Calculated properties

Within PBE+D3(BJ), a two-dimensional crystal of ordered HfS0.5Se1.5 [P-3m1] (layer count 2) is found to have a cleaving energy of 0.43 J m⁻².
A two-dimensional crystal of cadmium zinc chloride Cd2ZnCl6 [C2/m] (layer count 2) was studied in revPBE+D3(BJ), where its calculated direct band gap equals 3.982 eV.
Within r2SCAN meta-GGA, the (11-20) surface of LuF3 [P-3m1] (5.8 Å film) is found to have a conduction band minimum below the vacuum level of 1.28 eV.
the beryllium palladium fluoride BePdF6 [R-3] was studied in DFT (PBE), where its length of lattice vector a equals 4.831 Å, its c lattice constant equals 12.75 Å, its mass per unit volume equals 4.434 g/cm^3, its mean nearest-neighbour distance equals 1.793 Å and its shortest interatomic distance equals 1.769 Å.
Within r2SCAN meta-GGA, the neutral point defect v_Ni (site 1 of 3) in titanium platinum nickel silicide Ti4PtNi3Si4 [Pm] (24-site supercell) is found to have a density of states within about 0.4 eV of the Fermi energy of 0.535 states/eV per atom.
Within DFT-LDA, a two-dimensional crystal of O1-CoO2 [P-3m1] (1L) is found to have a WF of 8.02 eV.
Within DFT (PBE), WSO6 [R-3] is found to have a bulk elastic modulus of 125 GPa.
SnSi2 [P3m1] was studied in HSE06@PBE, where its calculated direct band gap equals 0.657 eV.
Within DFT (PBEsol), the ruthenium mercury silicide Ru2HgSi [P4/mmm] is found to have a mean atomic volume of 14.4 Å³ per atom.
Within r2SCAN meta-GGA, the (010) facet of Ti-Mo-Co compound TiMoCo [Ima2] (d_slab = 5.8 Å) is found to have a WF of 3.55 eV.
Within r2SCAN meta-GGA, the (11-20) facet of potassium lutetium sulfide KLuS2 [R-3m] (d_slab = 6.0 Å) is found to have a surface formation energy of 0.86 J m⁻².
Within DFT (PBEsol), the point defect N_O in ordered Ba0.5Sr0.5Ti0.5Zr0.5O3 [F-43m] (16.7% N-doped) is found to have a total magnetization of the cell of 1 μ_B.